Crystal; Space group; Case; Theory; Remark; Result
CuCa2O3; Immm, no. 71; Na-for-Ca substitution (NaCa), 1 of 10 replaced; PBEsol; -; density of states within about 0.4 eV of the Fermi energy 0.099 states/eV per atom
Pt7Co5; Cm, no. 8; Ir-for-Co substitution (IrCo) (site 4 of 5), 1 of 15 replaced; HSE06; doubtful: it includes the strain energy of another functional's geometry; substitution energy E_sub 1.2 eV
Pt2Mo5Nb; P-4m2, no. 115; neutral vacant Nb site (VNb), supercell size: 32 atoms, reference: pure elements; HSE06; doubtful: it includes the strain energy of another functional's geometry; formation energy E_f 3.3 eV
Ti2Zn5Sn; Pbam; Cd substituting for Zn (site 3 of 3), 1 in 20; r2SCAN+SOC; -; density of states within about 0.4 eV of the Fermi energy 0.408 states/eV per atom
ordered Ta0.6Nb0.4N; P-6m2, no. 187; neutral vacant Nb site (VNb), 40 atoms per supercell; PBEsol; -; density of states within about 0.4 eV of the Fermi energy 0.223 states/eV per atom
AcOH; R-3m, no. 166; (10-10) slab, 4.8 Å slab; HISS; -; theoretical electronic band gap 2.7 eV
Sc2YGdO6; Pmn21, no. 31; -; SCAN+rVV10; -; theoretical electronic band gap 4.7 eV
D022 Al3Ta; I4/mmm, no. 139; Pb-for-Ta substitution (PbTa), 1 of 9 replaced; HSEsol+SOC; -; density of states within about 0.4 eV of the Fermi energy 0.218 states/eV per atom
MgCu8In3; P3m1; Ge substituting for In (next to 12 Cu, 3 In and 1 Mg), 1 in 9; PET-MAD-S 1.6 (machine-learned potential); -; substitution energy E_sub 0.7 eV
CdO; Pm-3n, no. 223; -; r2SCAN; -; median ħω of optical transitions 3.413 eV
GaInSTe; Pm, no. 6; Cl-for-Te substitution (ClTe) (4-fold site), 1 of 8 replaced; PBEsol; -; "unit-cell parameter a 4.504 angstrom; unit-cell parameter b 4.012 angstrom; length of lattice vector c 10.92 angstrom; average bond length at the dopant site (4 nearest neighbors) 2.793 angstrom; volume change per atom -4.603 %"
NiCo4Fe3B4; Amm2, no. 38; Al-for-Co substitution (AlCo) (next to 4 B, 2 Co and 9 Fe), 1 of 12 replaced; PBEsol; -; "density of states within about 0.4 eV of the Fermi energy 0.935 states/eV per atom; spin polarization near the Fermi level -30.98 %; net spin magnetisation per cell 23.37 Bohr magnetons; largest on-site spin moment 1.740 Bohr magnetons"
NbTi2C2N; I4mm, no. 107; (100) slab, 9.2 Å slab; PBEsol; -; surface energy 3.4 J/m^2
wurtzite ZnTe; P63mc, no. 186; Fe-for-Zn substitution (FeZn), 1 of 18 replaced; r2SCAN; doubtful: the run may have ended in a false, metastable or unconverged electronic or spin state; substitution energy E_sub 1.5 eV
Pt3V; Pm-3m, no. 221; Al-for-vanadium substitution (Al_V), 1 of 8 replaced; mBEEF; -; "density of states within about 0.4 eV of the Fermi energy 0.794 states/eV per atom; spin polarization near the Fermi level 51.41 %; net spin magnetisation per cell 9.612 Bohr magnetons; largest on-site spin moment 1.835 Bohr magnetons"
FeCu8; I4/mmm; (001) surface, 5.3 Å film; PBEsol; "not the ground state; doubtful"; spin polarization near the Fermi level -39.01 %
Hf3Ti3Ge2Si; P-62m; -; optB86b-vdW; -; density of states within about 0.2 eV of the Fermi energy 0.532 states/eV per atom
Ir3Cr; P63/mmc, no. 194; (0001) slab, 4.3 Å slab; r2SCAN; -; magnetization M 0.5 μB/atom
Li4NaNBr2; R-3m, no. 166; (11-20) slab, 7.6 Å slab; MGGAC; -; ionization potential 3.7 eV
ordered In0.75Al0.25As; R-3m, no. 166; Pb-for-In substitution (PbIn) (site 2 of 2), 1 of 12 replaced; r2SCAN; -; substitution energy E_sub 0.4 eV
ordered Hf0.5Zr0.5C; P-3m1, no. 164; neutral vacant Zr site (VZr) (site 1 of 2), supercell size: 36 atoms, reference: pure elements; PET-OMat-S (machine-learned potential); -; formation energy E_f 8.9 eV
ordered Fe2Se1.5S1.5; R32, no. 155; -; PBEsol; -; atomic volume 15 Å3/atom
Fe4Mn3; C2/m, no. 12; (110) slab, 11.4 Å slab; HSE06; -; theoretical electronic band gap 0.0 eV
PtS2; -; Fe substituting for Pt in a sheet, 8.33% Fe; TASK; -; "net spin magnetisation per cell 4 Bohr magnetons; largest on-site spin moment 3.573 Bohr magnetons"